| compound | space group | system | theory | remark | formation energy [eV] |
|---|---|---|---|---|---|
| TiTaAlC | P-3m1, trigonal | neutral tantalum vacancy, supercell size: 32 atoms, reference: pure elements | DFT-PBEsol | - | 4.12 |
| delta-HfN | - | neutral nitrogen vacancy, supercell of 32 atoms, under nitrogen-rich conditions | DFT-PBE | - | 3.06 |
| Ga4PAs3 | Amm2, orthorhombic | neutral gallium vacancy (next to 4 As), supercell size: 32 atoms, reference: pure elements | DFT-PBE | doubtful: it includes the strain energy of another functional's geometry | 2.55 |
| GeSi3O8 | C2/m, monoclinic | neutral silicon vacancy (site 2 of 2), supercell size: 36 atoms, reference: pure elements | DFT-PBE | doubtful: it includes the strain energy of another functional's geometry | 13.37 |
| GeSi4 | Cm | neutral Si interstitial, 30-atom cell, Si-rich | DFT-PBE | - | 3.70 |
| wurtzite CdS | - | neutral sulfur vacancy, supercell of 36 atoms, under cadmium-rich conditions | DFT-r2SCAN | - | 1.51 |
| HfTa2C3 | Immm, orthorhombic | neutral tantalum vacancy, supercell size: 30 atoms, reference: pure elements | vdW-DF-C09 | doubtful: it includes the strain energy of another functional's geometry | 5.62 |
| SnSi3O8 | Cmmm, orthorhombic | neutral oxygen vacancy (next to 2 Si and 1 Sn), supercell size: 24 atoms, reference: pure elements | PBE+D3 | doubtful: it includes the strain energy of another functional's geometry | 4.42 |
| Au5CuSn6 | R-3, rhombohedral | neutral interstitial nitrogen atom, supercell size: 24 atoms, reference: pure elements | DFT-PBEsol | - | 1.82 |
| Mo2SeTe3 | P21/m, monoclinic | neutral tellurium vacancy (site 3 of 3), supercell size: 24 atoms, reference: pure elements | r²SCAN+D3(BJ) | - | 2.18 |
| WTiIr2O8 | Immm, orthorhombic | neutral interstitial hydrogen atom, supercell size: 24 atoms, reference: pure elements | DFT-PBEsol | - | 0.03 |
| Na2MoO4 | Fd-3m | neutral Na vacancy, 28-atom cell, from the pure elements | DFT-PBEsol | - | 5.02 |
| HfZrO4 | P21/m, monoclinic | neutral zirconium-on-hafnium antisite, supercell size: 24 atoms, reference: pure elements | DFT-PBE | doubtful: it includes the strain energy of another functional's geometry | -0.01 |
| SnSi4C3Ge2 | P3m1, trigonal | neutral tin-on-silicon antisite (site 3 of 4), supercell size: 30 atoms, reference: pure elements | PET-OMat-S (machine-learned potential) | - | 0.03 |
| LiScS2 | P3m1, trigonal | neutral scandium-on-lithium antisite (4-fold site), supercell size: 36 atoms, reference: pure elements | SevenNet-l3i5+D3(BJ) (machine-learned potential) | - | 0.04 |
| CuInAlO4 | R3m, rhombohedral | neutral aluminum-on-copper antisite, supercell size: 28 atoms, reference: pure elements | BLYP | doubtful: it includes the strain energy of another functional's geometry | -6.86 |
| CdZn4S4Se | Cm | neutral Zn vacancy (site 1 of 4), 30-atom cell, from the pure elements | PET-OMat-S (machine-learned potential) | - | 3.14 |
| rhombohedral graphite (C) | R-3m | neutral Li interstitial, under -0.75% of biaxial strain in the (0001) plane, 32-atom cell, from the pure elements | rev-vdW-DF2 | - | 0.09 |
| Mg2Zn3SeTe4 | Cm | neutral Mg vacancy (next to 4 Te), 30-atom cell, from the pure elements | DFT-PBE | - | 3.26 |
| IrCuAl2 | Cmme, orthorhombic | neutral copper vacancy, supercell size: 32 atoms, reference: pure elements | MACE-MPA-0 (machine-learned potential) | - | 0.91 |
| Hf4C3N | Pm-3m, cubic | neutral hafnium vacancy (next to 4 C and 2 N), supercell size: 32 atoms, reference: pure elements | DFT-r2SCAN | - | 6.81 |
| SnBi | Imm2, orthorhombic | neutral tin vacancy, Sn-rich chemical potentials, 32 atoms per supercell, biaxial ε∥ = +2.4% in (100) | DFT-r2SCAN | doubtful: it includes the strain energy of another functional's geometry | 0.21 |
| TiTaNbC3 | I4mm, tetragonal | neutral carbon vacancy (next to 1 Nb, 1 Ta and 4 Ti), supercell size: 30 atoms, reference: pure elements | DFT-PBE | - | 0.58 |
| Ti2Sn2S7Se | P3m1, trigonal | neutral titanium-on-tin antisite (site 1 of 2), supercell size: 36 atoms, reference: pure elements | MACE-MPA-0+D3(BJ) (machine-learned potential) | - | -2.09 |